Calculated properties

IrMoSi (space group Pnma) by DFT (r2SCAN) -> G 136 GPa, Young's modulus 351 GPa
beta-GaS (space group P6_3/mmc) by r2SCAN+rVV10 -> G 23 GPa, Young's modulus 57 GPa
Au7Ag2Na3 (space group R-3m) by DFT (r2SCAN) -> G 29 GPa, Young's modulus 78 GPa
Be20Co2Re (space group Fd-3m) by DFT (r2SCAN) -> G 144 GPa, Young's modulus 331 GPa
Nb3IrS6 (space group P6_322) by DFT (r2SCAN) -> G 81 GPa, Young's modulus 196 GPa
Zn2PtCa (space group Cmcm) by DFT (r2SCAN) -> G 22 GPa, Young's modulus 58 GPa
TiBeB (space group P63/mmc) by DFT (r2SCAN) -> G 138 GPa, Young's modulus 331 GPa
MnTiP (space group P-62m) by DFT (r2SCAN) -> G 112.9 GPa, Young's modulus 263 GPa
ZrC (space group P6_3/mmc) by DFT-PBE -> G 107 GPa, Young's modulus 271 GPa [measured: ZrC (B1, Fm-3m): shear modulus 178 GPa (300 K), Young's modulus 400 GPa]
Rh4Pt2Hg7Pb5 (space group Cm) by r2SCAN+rVV10 -> G 33 GPa, Young's modulus 88 GPa
Zn2PtRh (space group Fm-3m) by DFT-PBE -> G 69.2 GPa, Young's modulus 184 GPa
Ni3Cm4O9 (space group C2/m) by DFT (r2SCAN) -> G 48 GPa, Young's modulus 129 GPa
Sc2Cu2Be15 (space group R-3m) by DFT-PBE -> G 95 GPa, Young's modulus 223 GPa
B2 MgLa by DFT-PBE -> G 21 GPa, Young's modulus 53 GPa
HfBeSi (space group P63/mmc) by DFT (r2SCAN) -> G 126.8 GPa, Young's modulus 298 GPa
Ti4La3O12 (space group Im-3) by DFT-PBE -> G 95 GPa, Young's modulus 243 GPa
CsNa3Th2F12 (space group P3) by DFT (r2SCAN) -> G 13.2 GPa, Young's modulus 34 GPa
penroseite (NiSe2), no spin by DFT (r2SCAN) -> G 39 GPa, Young's modulus 100 GPa
TiSiP (space group P4/nmm) by DFT (r2SCAN) -> G 86 GPa, Young's modulus 215 GPa
Al3Pt8Sc5 (space group Pm-3m) by DFT-PBE -> G 15.2 GPa, Young's modulus 44 GPa
RbTlPbO2 (space group C2/m) by r2SCAN+rVV10 -> G 16 GPa, Young's modulus 41 GPa
Zn2Co2BaB (space group P4/mmm) by DFT (r2SCAN) -> G 56 GPa, Young's modulus 136 GPa
MnCaO3 (space group Imma) by r2SCAN+U -> G 75 GPa, Young's modulus 199 GPa
In9Ir2Ba (space group P6/mmm) by DFT (r2SCAN) -> G 34 GPa, Young's modulus 88 GPa